Calculated properties

| crystal | space group | case | functional | remark | result |
|---|---|---|---|---|---|
| initially bare α-Al2O3(0001), after replacing 10.2 O per nm² by S | - | reaction O(surface) + H2S(g) → S(surface) + H2O(g), 1.37 nm² surface cell | r2SCAN+rVV10 | not checked against measurements; a rebuilt layer, which a real surface needn't reach | coverage-averaged reaction energy, 0 → this coverage 0.84 eV; mean energy change of the reaction on going from 7.3 nm⁻² to this coverage 1.18 eV |
| gaseous InF3(NCMe) | - | name: (acetonitrile)trifluoroindium | binary-encounter-Bethe (BEB) theory on G0W0 levels//ωB97X-D3(BJ) | not checked against measurements | electron energy at which the ionization cross section peaks 102 eV |
| Al₃Ta | I4/mmm | D022 structure, shear on (001) along [010] at a constant hydrostatic tension of 2 GPa, all other stress components relaxed, stress and strain measured from the hydrostatic state | r2SCAN | past the first instability in r2SCAN | minimum eigenvalue of the acoustic tensor at 21% shear strain 18.7 GPa; minimum eigenvalue of the acoustic tensor at 24.5% shear strain 9.8 GPa |
| polar orthorhombic (Pca21) Hf0.5Zr0.5O2 with Al on 3.12% of the cation sites, Sc on 3.12% of the cation sites and compensating vacancies on 1.56% of the O sites | - | stress-free, one quasi-random Hf15Zr15AlScO63 cell | HSE06 on r2SCAN+rVV10 geometries | not checked against measurements | computed E_gap (counting any defect levels) 5.3 eV |
| inward migration of P at the Si-terminated h-MoSi₂(101̄1) surface | - | P coverage 1.4 atoms/nm², from the most stable surface site to the most stable subsurface site up to 2.15 Å deep | r2SCAN+rVV10 on rescaled rev-vdW-DF2 geometries | not checked against measurements; the saddle leads to a state with a displaced host atom | overall energy barrier without zero-point correction 4.84 eV |
| amorphous In-Ga-O with In:Ga = 1:5 | - | O atom (neighbours Ga at 1.83 Å (which has 4 O), Ga at 1.88 Å (4 O), Ga at 1.92 Å (4 O); 2.42 Å from the defect) at an O vacancy (charge +2; the missing O was bonded to 3 Ga; nearest metals Ga at 2.2 Å, Ga at 2.6 Å, Ga at 2.9 Å, Ga at 3.1 Å and Ga at 3.1 Å) | LAK with a full core hole on r2SCAN geometries | such values missed their lab check; a learned potential made the glass | O K-edge XANES onset shift (same atom, with defect minus without) 0.20 eV; O K-edge XANES centroid shift (same atom, with defect minus without) -0.03 eV |
| Mo(110) with no preadsorbed species | - | band of the C-H stretch of CH bonded to two C and N (2 modes per cell) at the reacting site after the step SiH3(NiPr2) → SiH3* + NiPr2*, cell area 1.1 nm² | rev-vdW-DF2 | such values missed their lab check in r2SCAN+rVV10; the product may have lower forms | intensity-weighted average harmonic wavenumber 2595 1/cm |
| amorphous In-Zn-O with In:Zn = 1:5 | - | Zn atom (with a share of the trapped electrons; neighbours O at 1.92, 2.01 and 2.01 Å; nearest metal In at 2.52 Å; 1.91 Å from the defect) at an O vacancy with one H 3.5 Å away (charge -1; as H on metal; the missing O was bonded to 1 In and 3 Zn; the metals nearest to the vacant site are In at 1.6 Å, Zn at 1.9 Å, Zn at 2.6 Å, Zn at 2.6 Å and Zn at 3.0 Å) | HSE06 on r2SCAN geometries | such values missed their lab check; a learned potential made the glass; metals trap two of the electrons, and in HSE06 such forms are almost never as stable as charge +1; includes a lasting rearrangement of the glass; the sign means little, as η is near 1 | ⁶⁷Zn quadrupolar coupling constant C_Q 13.3 MHz; EFG tensor asymmetry 0.99 |